{"compound": "ordered FrRb₃Te₀.₅Se₁.₅", "space_group": "Fmm2", "method": "DFT-PBEsol", "static relative permittivity": 6.6}